First-principles data

RPBE//rev-vdW-DF2 predicts that the reaction Ru(Cp)* + O* → Ru* + cyclo[CH(O)CHCHCHCH]* on Ru(0001) (remark: the saddle is only one stage's, and another may be higher; DFT didn't follow the whole path) has an E$_a$ relative to separately adsorbed reactants of 3.11 eV.
rev-vdW-DF2 predicts that the reaction MoH2Cp2* + H* → MoHCp2* + H2* on Mo(111) (remark: this method missed its lab check; the barrier may be far too high, as the path may not begin at the reactant's lowest pose) has an E$_a$ relative to separately adsorbed reactants of 1.34 eV.
RPBE//rev-vdW-DF2 gives the reaction TiI2* + H* → TiI* + HI* on Al-terminated γ-TiAl(110) (remark: may include the slab's own magnetism; only an estimate, as no saddle converged) an E$_a$ relative to separately adsorbed reactants of 2.22 eV.
optB88-vdW//rev-vdW-DF2 gives the reaction NH$_2$* + O* → NH* + OH* on the Rh(211) surface (remark: the same calculation in rev-vdW-DF2 missed its lab check) an E$_a$ relative to separately adsorbed reactants of 1.15 eV.
r2SCAN+rVV10//rev-vdW-DF2 predicts that the reaction of surface-bound SiH$_4$ with one chlorine adatom to yield SiH$_3$ and HCl, both adsorbed, on the Si-terminated (210) face of TiSi (b axis shortest, a axis longest) (remark: the same calculation in rev-vdW-DF2 missed its lab check; only an estimate, as no saddle converged) has an E$_a$ relative to separately adsorbed reactants of 1.40 eV.
rev-vdW-DF2 predicts that the elementary step NH$_3$* + Cl* → NH$_2$* + HCl* on Ni/Si-terminated NiSi(111) (remark: this method missed its lab check) has an E$_a$ relative to separately adsorbed reactants of 1.44 eV.
RPBE//rev-vdW-DF2 predicts that the reaction N(CH3)2* + NH3* → HN(CH3)2* + NH2* on Mo/N-terminated β-Mo2N(001) (remark: the program warned about an electronic state) has an E$_a$ relative to separately adsorbed reactants of 0.07 eV.
rev-vdW-DF2 predicts that the reaction Ir(MeCp)(chd)* + O* → Ir(MeCp)* + cyclo[CH(O)CHCH2CH2CHCH]* on Ir(211) (chd: 1,3-cyclohexadiene) (remark: this method missed its lab check; a much lower path may exist; only an estimate, as no saddle converged) has an E$_a$ relative to separately adsorbed reactants of 2.84 eV.
r2SCAN+rVV10//rev-vdW-DF2 gives the elementary step SiH$_4$* + F* → SiH$_3$* + HF* on C49-phase TiSi$_2$(021) with Si termination (axis order a < c < b) (remark: the same calculation in rev-vdW-DF2 missed its lab check; a lower path, on which other bonds change too, may exist) an E$_a$ relative to separately adsorbed reactants of 1.47 eV.
RPBE//rev-vdW-DF2 gives the MoO$_2$Cl$_2$(a) + H(a) → MoO$_2$Cl(a) + HCl(a) reaction on the Si-terminated (10$\bar{1}$1) slab of hexagonal MoSi$_2$ (remark: the saddle is only one stage's, and another may be higher; DFT didn't follow the whole path) an E$_a$ relative to separately adsorbed reactants of 1.38 eV.
r2SCAN+rVV10//rev-vdW-DF2 gives the reaction cyclo[CCHCH(O)CH2CH2CH]* + O* → cyclo[CCCH2CH2CH(O)CH]* + OH* on W(110) (remark: the same calculation in rev-vdW-DF2 missed its lab check) an E$_a$ relative to separately adsorbed reactants of 1.17 eV.
RPBE//rev-vdW-DF2 gives the reaction CH$_2$C(O)CH$_2$O* + O* → CH$_2$C(O)CHO* + OH* on the Cu(111) surface an E$_a$ relative to separately adsorbed reactants of 1.08 eV.
rev-vdW-DF2 gives the reaction NH3* + O* → NH2* + OH* on Al-terminated Al3Ti(110) (remark: this method missed its lab check; the barrier may be too low, as DFT didn't follow the whole path) an E$_a$ relative to separately adsorbed reactants of 1.02 eV.
r2SCAN+rVV10//rev-vdW-DF2 predicts that the TaBr$_5$ + SiCl$_3$ → TaBr$_4$ + SiBrCl$_3$ reaction with all species adsorbed on Si-terminated TaSi$_2$(10$\bar{1}$2) (remark: the same calculation in rev-vdW-DF2 missed its lab check; the surface itself rearranges; the barrier may be far too high, as the path may not begin at the reactant's lowest pose; only an estimate, as no saddle converged) has an E$_a$ relative to separately adsorbed reactants of 0.86 eV.
RPBE//rev-vdW-DF2 predicts that Al(N(CH$_3$)$_2$)2* + TaF$_5$* → Al(N(CH$_3$)$_2$)2F* + TaF$_4$* on the Al-terminated Al$_3$Ta(110) surface has an E$_a$ relative to separately adsorbed reactants of 0.20 eV.
RPBE//rev-vdW-DF2 predicts that the reaction RuCl* + H* → Ru* + HCl* on Ru/Si-terminated CsCl-type RuSi(110) (remark: the top lies below the separated reactants or products) has an E$_a$ relative to separately adsorbed reactants of 1.45 eV.